First-principles data

Within HSE06 on r2SCAN geometries, an O atom (bonded to 2 In and 1 Ga; 3.16 Å from the defect) at interstitial H (charge -1; as a hydroxyl; nearest metals Zn at 2.3 Å, In at 2.5 Å, In at 2.6 Å, In at 3.0 Å and Ga at 3.5 Å) in low-density a-InGaZnO4 (ρ = 5.53 g/cm³) (remark: such values missed their lab check; a learned potential made the glass; metals trap two of the electrons, and in HSE06 such forms are almost never as stable as charge +1; includes a lasting rearrangement of the glass) is found to have a quadrupole coupling C_Q of ¹⁷O of 4.46 MHz. Within LAK on r2SCAN geometries, an O atom (bonded to 3 In and 1 Zn; 2.98 Å from the defect) at an O vacancy holding two H (charge +2; as one H on metal and a hydroxyl; the missing O was bonded to 1 In, 1 Ga and 2 Zn; nearest metals In at 1.8 Å, Zn at 2.0 Å, Zn at 2.2 Å, Ga at 2.4 Å and Zn at 3.6 Å) in amorphous oxide with a metal composition of In:Ga:Zn = 2:1:1 (remark: such values missed their lab check; a learned potential made the glass) is found to have a quadrupole coupling C_Q of ¹⁷O of -2.09 MHz. An O atom (bonded to 1 In and 3 Ga; 2.69 Å from the defect) at interstitial H (charge +1; as a hydroxyl; nearest metals Ga at 2.5 Å, Ga at 2.6 Å, In at 2.7 Å, In at 2.8 Å and In at 2.9 Å) in amorphous In-Ga oxide (In:Ga = 2:1) was studied in DFT (r2SCAN) (remark: such values missed their lab check; a learned potential made the glass), where its quadrupole coupling C_Q of ¹⁷O equals -2.56 MHz and its field-gradient asymmetry η equals 0.80. An O atom (bonded to 2 In and 2 Zn at 1.95 to 2.31 Å) in amorphous oxide with a metal composition of In:Ga:Zn = 1:1:4 (quenched structure 1, no defects) was studied in r2SCAN with semicore states (remark: such values missed their lab check; a learned potential made the glass), where its quadrupole coupling C_Q of ¹⁷O equals 2.59 MHz. An O atom (bonded to 2 In and 1 Ga; 3.27 Å from the defect) at an O vacancy holding two H (charge 0; as two H on metals; the missing O was bonded to 4 In; nearest metals In at 2.1 Å, In at 2.2 Å, In at 2.6 Å, In at 2.6 Å and In at 3.3 Å) in amorphous oxide with a metal composition of In:Ga:Zn = 4:2:3 was studied in DFT (r2SCAN) (remark: such values missed their lab check; a learned potential made the glass), where its quadrupole coupling C_Q of ¹⁷O equals 4.12 MHz and its field-gradient asymmetry η equals 0.41. Within HSE06 on r2SCAN geometries, an O atom (bonded to 3 In; 3.03 Å from the defect) at an O vacancy holding one H (charge -1; as H on metal; the missing O was bonded to 3 In and 1 Zn; nearest metals In at 1.7 Å, In at 2.0 Å, In at 2.3 Å, In at 3.5 Å and In at 3.9 Å) in amorphous oxide with a metal composition of In:Ga:Zn = 10:1:1 (remark: such values missed their lab check; a learned potential made the glass; it may ionize in a larger cell; metals trap two of the electrons, and in HSE06 such forms are almost never as stable as charge +1) is found to have a quadrupole coupling C_Q of ¹⁷O of 2.97 MHz.